First-principles data

Within PBEsol, CoNi5 (space group P4/mmm) is found to have a calculated Eg of 0.00 eV. Mo6Co7 (space group R-3m) (ε_[0001] = +1.6%, uniaxial) was studied in PBEsol, where its density of states within about 0.4 eV of the Fermi energy equals 1.210 states/eV per atom, its degree of spin polarisation around EF equals -4.80 %, its largest local magnetic moment (spin contribution) equals 0.948 Bohr magnetons, its strain energy Es equals 4.253 meV atom⁻¹ and its uniaxial normal stress (compression negative) equals 7.018 GPa. Within PBEsol, RbBrCl2 (space group R-3m) (+1% (0001) biaxial strain) is found to have an average volume per atom of 29.9 Å³ per atom. Within LAK, In3Al2As2Sb3 (space group R3m) is found to have a calculated Eg of 0.00 eV. Within PET-MAD-S 1.6 (machine-learned potential), Ga3B2As4Sb (space group Cm) is found to have a formation energy per atom of -0.14 eV atom⁻¹. Pd6InSn2 (space group C2/m) was studied in PBEsol, where its density of states within about 0.2 eV of the Fermi energy equals 0.359 states/eV per atom. Cs2RbTaS2Se2 (space group Fmm2) was studied in HSE06, where its average volume per atom equals 38.7 Å³ per atom. Within r²SCAN, CaPb3Ge2O8 (space group C2) (+1% strain along [010], no Poisson relaxation) is found to have a strain energy Es of 0.531 meV atom⁻¹ and a uniaxial normal stress (compression negative) of 1.092 GPa. Within HSE06, K6AsBi (space group P-6m2) (+1% (10-10) biaxial strain) is found to have a calculated Eg (direct) of 0.493 eV, a strain energy Es of 0.602 meV atom⁻¹ and a mean in-plane normal stress in the tension-positive convention of 0.241 GPa. Pb2Zr3O8 (space group C2/m) (+1% (010) biaxial strain) was studied in HSE06+BSE, where its refractive index at λ = 589 nm from the Bethe–Salpeter equation equals 2.291. C4H6I2N2Zn (space group Cmcm) (pressure: 8 GPa) was studied in LDA, where its calculated Eg (direct) equals 2.806 eV. TbMn4Au (space group F-43m) was studied in PBEsol (remark: not the ground state), where its length of lattice vector a equals 6.965 Å, its crystallographic density Dx equals 11.32 g cm⁻³ and its ⟨dNN⟩ equals 2.598 Å. In4GaYN6 (space group P3) was studied in SevenNet-l3i5+D3(BJ) (machine-learned potential), where its bulk elastic modulus equals 134 GPa. hexagonal ZnTe (space group P6_3mc) (-2.4% biaxial strain in (10-10), no Poisson relaxation) was studied in PBEsol, where its effective mass of electrons equals 0.19 m_e. Experimentally, unstrained ZnTe (cubic, F-43m) has an electron mass of 0.122 m_e. Within HSE06, CdNiC2O6 (space group R-3) is found to have a net magnetic moment μ of 0.20 μB per atom. Mn3Sn (space group P6_3/mmc) (pressure: 4 GPa) was studied in MACE-MPA-0 (machine-learned potential), where its average volume per atom equals 13.4 Å³ per atom. TiS2 (space group Pa-3) was studied in r2SCAN+D3(BJ), where its density of states within about 0.4 eV of the Fermi energy equals 0.518 states/eV per atom, its arithmetic mean of the Voigt and Reuss shear moduli equals 45.83 GPa, its VRH-averaged elastic modulus E equals 121.4 GPa, its ΔE vs. 1T structure equals 313.7 meV atom⁻¹, its isotropic Poisson ratio (VRH) equals 0.324 and its vL (polycrystal) equals 7.097 km s⁻¹. Nb4W2CoAl (space group R-3m) was studied in MACE-MPA-0 (machine-learned potential), where its lowest ω_opt(Γ) (< 0 if imaginary) equals 93.62 cm⁻¹. Within DD-RSH-CAM, Li2PtF6 (space group Fm-3m) is found to have a calculated Eg (direct) of 8.902 eV. Within r2SCAN+rVV10, C10H12As2 (space group P-1) (remark: doubtful) is found to have a directionally averaged hole effective mass (harmonic mean) of 3.979 m_e. Ru4Rh2NiAl7 (space group C2/m) was studied in HSE06, where its formation energy per atom equals -1.06 eV atom⁻¹. Within r2SCAN+D3(BJ), Hf2TaS5Te (space group P3m1) (+1.6% (0001) biaxial strain) is found to have a density of states within about 0.2 eV of the Fermi energy of 0.363 states/eV per atom and a mean in-plane normal stress in the tension-positive convention of 2.218 GPa. ScRhPb (space group Pnma) was studied in r2SCAN+SOC, where its formation energy per atom equals -0.60 eV atom⁻¹. Li2CdSiTe4 (space group I-42m) was studied in HSE12s (remark: doubtful), where its directionally averaged hole effective mass (harmonic mean) equals 0.944 m_e.